HSE06 run on Hf4Zr4C4N in C2/m finished: mixing energy relative to Hf8C4N and Zr8C4N in the R-3m structure = -1.958 meV/atom